Simulation summary

reaction (CH3)2NNH2* → N(CH3)2* + NH2* on Ru(0001) precovered with 1.3 hfac per nm², 1.59 nm² cell, hfac: hexafluoroacetylacetonate by harmonic transition-state theory on RPBE//rev-vdW-DF2 (remark: any barrier to entering the layer is left out; may be too fast, as any rise to the separated fragments isn't counted) -> log10 of the reaction probability per collision from the gas (300 °C, if the layer doesn't block it) -1.6
reaction Rh(C2H4)2(Cp)* → Rh(C2H4)(Cp)* + C2H4* on Rh(211) precovered with 1.7 (Cp) per nm², 1.78 nm² cell by harmonic transition-state theory on RPBE//rev-vdW-DF2 (remark: the layer rearranges into a higher form than its reference, and a lower one may exist; the search may have missed a lower arrangement of the layer; may be too fast, as any rise to the separated fragments isn't counted) -> log10 of the reaction probability per collision from the gas (300 °C, if the layer doesn't block it) -14.3
reaction H2O2* → 2 OH* on Ir(111) precovered with 1.9 (MeCp) per nm², 1.61 nm² cell by harmonic transition-state theory on RPBE//rev-vdW-DF2 (remark: any barrier to entering the layer is left out; no saddle was found on the path) -> log10 of the reaction probability per collision from the gas (300 °C, if the layer doesn't block it) -3.2
the reaction (CH3)3CNH2* → CH3C(CH2)(CH3)NH2* + H* on Mo(110) precovered with 1.8 CH2CHCHCH2 per nm², 1.12 nm² cell by harmonic transition-state theory on rev-vdW-DF2 (remark: this method missed its lab check on clean surfaces' barriers; the layer has a lower arrangement that the search missed; any barrier to entering the layer is left out; may be too fast, as any rise to the separated fragments isn't counted) -> log10 of the reaction probability per collision from the gas (300 °C, if the layer doesn't block it) -0.1